Calculated properties

| crystal | symmetry | case | method | result | measured |
|---|---|---|---|---|---|
| tetragonal perovskite PbTiO3 | - | - | r2SCAN | ΔE_f -2.6 eV per atom | formation enthalpy -286.5 kcal/mol, or -2.485 eV/atom (distorted CaTiO3 type, 298 K) |
| WGe2 | I4/mmm, No. 139 | at 4.5 GPa | RPBE | density of states within about 0.2 eV of the Fermi energy 0.287 states/eV per atom; avg. Fermi velocity v_F 4.584 10⁵ m/s | - |